Computed values

- amorphous multicomponent oxide with In, Ga and Zn cations in a mole ratio of 1:3:6, Ga atom (bonded to 5 O at 1.83 to 2.21 Å), defect-free, quenched sample 2: r²SCAN with semicore states (remark: such values missed their lab check; a learned potential made the glass) gallium-71 quadrupolar coupling C_Q -24.9 MHz
- 3C-SiC (F-43m), interstitial F, charge +1: r²SCAN (remark: rough, as an atom is too loosely held to be harmonic) F self-force constant along the softest principal axis 1.7 eV/Å², intermediate principal on-site spring constant k_mid of fluorine 6.3 eV/Å², on-site force constant of F along the stiffest direction 42.9 eV/Å²
- gaseous In(NEtMe)2, name: bis(ethylmethylamido)indium: ωB97M-V//ωB97X-D3(BJ) (remark: not checked against measurements) vertical electron affinity 1.45 eV, EA_adiab 2.00 eV, VDE of the anion 2.31 eV
- an O vacancy holding one H in amorphous InGaZnO4 (cooled at 270 K/ps), mean over sites: HSE06 + transition-state theory with r²SCAN prefactors (remark: a learned potential made the glass; not checked against measurements; in r2SCAN it would probably ionise first at some sites) lg(k/s⁻¹) at 100 °C of the lowest-barrier reaction turning metal-bound H into hydroxyl, q = +1 -3.4, lg(k/s⁻¹) at 250 °C of the lowest-barrier reaction turning metal-bound H into hydroxyl, q = +1 1.4, lg(k/s⁻¹) at 400 °C of the lowest-barrier reaction turning metal-bound H into hydroxyl, q = +1 4.1
- gallium monophosphide (GaP), oxygen substituting for phosphorus (OP), charge +1: HSE radial distance R of the 3 nearest Ga atoms from O 2.02 Å, O–Ga bond-stretching force constant (3 nearest Ga neighbours) 3.5 eV/Å², O–Ga distance (4th nearest Ga atom) 3.23 Å, bond-stretching force constant k between O and its 4th closest Ga atom -1.0 eV/Å²
- low-density SiO2 glass, reaction Si-O + H2O → Si-OH + H-O of one molecule with one Si-O bond, at one 1.61 Å bond picked as typical, with the attacked Si bonded to 4 O, and the leaving O to 2 Si at an angle of 146° to the bond: r²SCAN+rVV10 (remark: not checked against measurements; the glass is a bond-switching model) energy of the pre-reaction complex relative to the gas-phase molecule and the bare glass -0.40 eV
- parallel bilayer of BN with its upper layer shifted 1/6 of the cell's long diagonal from Ab Ab stacking, at -2% biaxial strain, sites lettered from the bottom, anions in capitals, Ab Bc is at 1/3: r²SCAN+rVV10 (remark: not checked against measurements) energy relative to Ab Bc stacking 14.37 meV per unit cell, vertical separation between the closest atomic planes of neighboring layers 3.423 Å, electrostatic potential offset between vacuum plateaus (top minus bottom) 25.0 mV
- bixbyite diindium trioxide, chromium substituting for indium (CrIn), in its lowest form at each charge: r²SCAN (remark: its two charges lie on unlike sites or axes; not checked against measurements) charge-state transition level (+/0) referenced to the VBM 0.91 eV, d(ET − EV)/dp, +1/0 level 9 meV/GPa, pressure coefficient of the (+1/0) transition level relative to the conduction band, as depth below the CBM 25 meV/GPa
- Ge in place of one Si atom in the top plane of the Si-terminated MnP-type RhSi(011) surface, axes b < a < c: rev-vdW-DF2 height h of Ge above the top atoms of the bare surface 0.22 Å, Ge off-centering distance 0.23 Å, closest germanium–rhodium contact distance 2.47 Å, closest germanium–silicon contact distance 2.62 Å, partial charge on Ge from Bader analysis 0.34 e, maximal displacement magnitude among host atoms 0.05 Å
- gaseous SnMe(OMe)3⁻, doublet, anion of: trimethoxo(methyl)tin: ωB97X-D3(BJ) lowest Hirshfeld spin density on a single methoxy group 0.03, highest Hirshfeld spin population among the individual methoxo ligands 0.18
- gas-phase reaction GaMe2(StBu) → GaMe2(SH) + Me2C=CH2: transition-state theory on PBE0-D3(BJ) (remark: not checked against measurements) log10 k∞ (s⁻¹) at 200 °C -10.4, log10 k∞ (s⁻¹) at 300 °C -6.0, log10 k∞ (s⁻¹) at 400 °C -2.9
- slab model of the tetragonal ZrO2 (100) surface (P42/nmc, free-standing, 8 cation layers), indexed on a 3.6 × 3.6 × 5.2 Å cell, with 1 H2O taken up on each face per 37 Å² cell: r²SCAN+rVV10 (remark: not checked against measurements; it may have no barrier to the lower form; only metastable) absolute in-plane polar displacement of the cations with respect to the anions at mid-film 0.026 Å, out-of-plane polar displacement of cations relative to anions at the film centre (magnitude) 0.000 Å
- the gas-phase dissociative electron attachment e⁻ + CF3OCH3 → CH3OCF2 + F⁻, parent molecule: methyl trifluoromethyl ether: PBE0-D3(BJ)//ωB97X-D3(BJ) (remark: not checked against measurements) reaction threshold energy from thermochemistry at 0 K 2.08 eV
- CI + Br⁺ + 2e⁻ channel in the electron ionization of gas-phase CBrI: CCSD(T)//ωB97X-D3(BJ) reaction threshold energy from thermochemistry at 0 K 14.34 eV
- gas-phase reaction WO2I2 → WOI2 + O: a collision-limit estimate on r²SCAN-D4//PBE0-D3(BJ) (remark: not checked against measurements) upper limit of log10 k∞ (k∞ in s⁻¹) at 200 °C -58.5, upper limit of log10 k∞ (k∞ in s⁻¹) at 300 °C -45.1, upper limit of log10 k∞ (k∞ in s⁻¹) at 400 °C -35.8
- Si4O5N2 in non-crystalline form, reaction Si-N + H2O → Si-OH + H-N of one molecule with one Si-N bond, mean over 3 typical bonds: PBE0-D3(BJ) on r²SCAN+rVV10 geometries (remark: barely checked against measurements; a learned potential made the glass; probably about 0.2 eV too low, to judge by coupled cluster on molecules; at some sites the attacked bond doesn't fully break; at some sites a higher saddle may lie on the way) barrier height ΔE‡ relative to the infinitely separated molecule and glass 1.43 eV
- the gas-phase ligand exchange Mo(N(CH3)2)4 + BH3 → MoH(N(CH3)2)3 + BH2N(CH3)2: transition-state theory with Eckart tunneling on ωB97M-V//ωB97X-D3(BJ) (remark: not checked against measurements; in ωB97M-V at 300 °C it's limited by collisions, so only an upper bound; needs a change of spin, so may be far slower; overstated, as the saddle lies below the reactants) log10 k (k in cm³ molecule⁻¹ s⁻¹, 100 °C, singlet path, high-pressure limit) -9.2, log10 k (k in cm³ molecule⁻¹ s⁻¹, 200 °C, singlet path, high-pressure limit) -9.2, log10 k (k in cm³ molecule⁻¹ s⁻¹, 300 °C, singlet path, high-pressure limit) -9.1, log10 k (k in cm³ molecule⁻¹ s⁻¹, 400 °C, singlet path, high-pressure limit) -9.1
- Ru(0001), with a full layer of H in fcc hollows, C atom (in C5H9N2, which has no bond to the surface; bonded to H, C and N; one of 2 alike) of reacted 1,3-dimethylimidazol-2-ylidene (turned into C5H9N2 (with H from the slab, with no bond to the surface)), coverage 0.99 per nm²: PBEsol ΔSCF on r²SCAN+rVV10 geometries (remark: not checked against measurements; other products may be lower; the hole is probably overscreened in this small cell; a charge-transfer final state, so the main line may lie higher) core-level C 1s binding-energy shift (relative to C bonded to H, C and N in gaseous IMe, after adding the adsorbate-free surface's work function) 0.51 eV
- dissociative attachment of a free electron to AsO2H (gas phase, products As(O)H⁻ and O): PBE0-D3(BJ)//ωB97X-D3(BJ) (remark: not checked against measurements) reaction threshold energy from thermochemistry at 0 K 2.11 eV
- Ge(100)-(2×1), with one H on each dimer atom, gain peak (mostly the antisymmetric C-H stretch of CH3 bonded to C) in the infrared difference spectrum (after less before, reacting groups only, field normal to the surface, 20 cm-1 line width) of the step Ge-H* + Hf(NEtMe)4 → Ge-Hf(NEtMe)3* + HNEtMe, 1.3 nm² cell: r²SCAN+rVV10 (remark: not checked against measurements; this method's intensities are noisy on Si and Ge, and weak ones by twofold or more; the product may have lower forms) gain in integrated IR intensity per cell, taken as that of one line of matching height 34 km/mol
- cobalt disilicide (CoSi2) (Fm-3m), shear displacement by [100] across the (001) plane, between atomic planes 1.37 Å apart, under 3% tensile strain along the plane's normal, counting the work against that constant stress: RPBE on r²SCAN geometries (remark: not checked against measurements) unstable stacking energy, atoms relaxed only perpendicular to the fault plane 1466 mJ/m²
- Cu2O(100) with 5.6 bridging OH per nm² (a model of copper's native oxide), reaction Ru(tmm)(CO)3 → Ru(tmm)(CO)2* + CO (Ru(tmm)(CO)3 = tricarbonyl(trimethylenemethane)ruthenium) at a full inhibitor layer of aniline (bound by aniline + OH* → C6H6N* + H2O; 4.2 per nm²), 1.43 nm² cell, gas at 10 Pa: transition-state theory on r²SCAN+rVV10 (remark: not checked against measurements; from a constrained structure, not a true saddle; the final products' energy is unknown; with estimated vibrations) log10 of the net turnover frequency in s⁻¹ at 150 °C, neglecting competing reactions -45.8, log10 of the net turnover frequency in s⁻¹ at 250 °C, neglecting competing reactions -37.3, log10 of the net turnover frequency in s⁻¹ at 350 °C, neglecting competing reactions -31.5
- a-In-Zn-O (cation ratio In:Zn = 1:5), Zn atom (with a share of the trapped electrons; neighbours O at 1.94, 1.98 and 2.06 Å; nearest metal In at 2.85 Å; 4.37 Å from the defect) at interstitial H (charge -1; as a hydroxyl; nearest metals Zn at 2.3 Å, Zn at 2.4 Å, Zn at 2.4 Å, Zn at 2.5 Å and In at 2.8 Å): r²SCAN (remark: not checked against measurements; a learned potential made the glass; it may ionize in a larger cell; metals trap two of the electrons, and in HSE06 such forms are almost never as stable as charge +1; without the cell's charged background, about 0.2 eV higher per unit of positive charge; with the core hole its sign may differ) initial-state Zn 1s core-level binding energy shift relative to the Zn average in the defect-free film 0.57 eV, initial-state zinc 1s core-electron binding energy minus that of the same atom without the defect 0.40 eV
- CH3I on the Si-terminated (10-12) surface of NbSi2: rev-vdW-DF2 (remark: this method missed its lab check) adsorption energy E_ads (negative = bound) -0.69 eV, formation energy taking CH4(g), HI(g) and H2(g) as reference states -0.03 eV